Simulation summary

According to DFT-r2SCAN, a neutral Y vacancy (14-fold site) in Y8Ru (space group P-62m) (27-atom cell) has a density of states N(E) averaged over approximately E_F ± 0.4 eV of 1.223 states/eV per atom.

According to r²SCAN+SOC, Nb₃W₂Mo₄ (space group P-3m1, trigonal) (remark: doubtful: it includes the strain energy of another functional's geometry) has a formation energy per atom of -0.10 eV/atom.

At the vdW-DF-C09 level, the (110) surface of TiNiSb (space group F-43m) (10.4 Å film) (remark: doubtful: it includes the strain energy of another functional's geometry) shows a γ_surf of 1.47 J m-2.

According to DFT-r2SCAN, the (001) surface plane of Ca₃TaN₃ (space group Cmcm, orthorhombic) (film 10.2 angstroms in thickness) has a calculated lowest direct band-gap energy E_dir of 0.806 eV.

At the optB88-vdW level, the (100) surface plane of Rb₂CaCl₂I₂ (space group I4/mmm, tetragonal) (film 10.6 angstroms in thickness) shows a conduction band minimum below the vacuum level of 1.60 eV.

At the DFT-r2SCAN level, the (110) surface of TiVO4 (space group Pmma) (5.3 Å film) shows a maximum site-projected spin moment of 1.434 μB.

At the r²SCAN0 level, Li₂CdSiTe₄ (space group I-42m, tetragonal) shows an atomic volume of 30.2 Å3/atom.

According to DFT-r2SCAN, a neutral tin-on-platinum antisite (next to 4 Pd and 8 Pt) in Pt₆PdSn (space group P4/mmm, tetragonal) (supercell size: 32 atoms) has an average outward movement of the atoms coordinating the defect site of 0.011 Å and a maximum host-atom displacement of 0.024 Å.

According to DFT-PBEsol, a neutral copper vacancy defect (next to 4 Cu and 6 Sn) in AuCu₅Sn₄ (space group P1, triclinic) (30-atom cell, μ_i = μ_i(pure element)) has an E_form of 0.23 eV.

According to DFT (LDA), the (11-20) surface of BaRhBiO6 (space group P312) (10.8 Å film) (remark: doubtful: it includes the strain energy of another functional's geometry) has a γ_surf of 0.85 J m-2.

According to mBEEF, mercury substituting for indium (site 3 of 3) in YIn₆GaN₈ (space group P-42m, tetragonal) (1 in every 12 substituted) has a calculated energy gap between occupied and unoccupied states of 0.000 eV.

According to PBEsol+DMFT, the (11-20) surface of LaRu (space group P63/mmc) (4.9 Å film) has a largest screened d-shell local moment in the paramagnetic phase of 0.084 μB, a maximum equal-time d-shell moment of 1.516 μB and a quasiparticle mass renormalization of 1.098.

At the DFT-PBEsol level, BaRuO₃ (space group P6₃mc, hexagonal) shows a density of states N(E) averaged over approximately E_F ± 0.4 eV of 0.581 states/eV per atom.

According to DFT-r2SCAN, the (010) surface plane of CoPTe (space group P2₁/c, monoclinic) (film 14.4 angstroms in thickness) has a work function Φ of 4.80 eV.

At the DFT-HSE06 level, a neutral gallium-on-arsenic antisite (site 2 of 3) in Ga₆Al₂N₅As₃ (space group P1, triclinic) (supercell size: 32 atoms) shows a density of states N(E) averaged over approximately E_F ± 0.4 eV of 0.095 states/eV per atom.

At the optB88-vdW level, a neutral Ni vacancy (12-fold site) in Ni2Ge (space group P-62m) (27-atom cell) shows a density of states N(E) averaged over approximately E_F ± 0.4 eV of 0.464 states/eV per atom.

According to mBEEF, In₂Al₈N₈SbAs (space group P-4, tetragonal) has a conduction-band effective mass of 0.22 m0.

According to DFT-HSE06, Ag₆Mo₂O₇F₃Cl (space group P3m1, trigonal) has a calculated largest E_g near the Fermi energy of 3.139 eV and a calculated energy gap between occupied and unoccupied states of 3.139 eV.

At the DFT-PBEsol level, Ti₅SiO₁₂ (space group P1, triclinic) shows an average distance d_avg from Ti to the 4 nearest atoms of 1.808 Å.

At the DFT-HSE06 level, the (11-20) surface plane of InAl₃PAs₃ (space group P3m1, trigonal) (film 6.1 angstroms in thickness) shows a valence band maximum below the vacuum level of 5.86 eV.

According to DFT-r2SCAN, the (110) surface plane of YMoN₃ (space group P2₁/m, monoclinic) (film 6.0 angstroms in thickness) has a valence band maximum below the vacuum level of 5.64 eV.

According to DFT-PBEsol, the (001) surface plane of AmP (space group Fm-3m, cubic) (film 16.8 angstroms in thickness) has a mean nearest-neighbour distance of 2.796 Å, a film thickness t from the outermost nuclear positions of 14.02 Å and a shortest interatomic contact of 2.784 Å.

According to rMS-RPBEl, the (110) surface plane of SrCa₂Al (space group P4mm, tetragonal) (film 8.2 angstroms in thickness) (remark: doubtful: it includes the strain energy of another functional's geometry) has a γ_surf of 0.47 J m-2.

At the PBEsol+D3(BJ) level, a 2D sheet of InSe₃ (space group P1, triclinic) (2-layer) (remark: doubtful) shows a conduction band minimum below the vacuum level of 4.18 eV.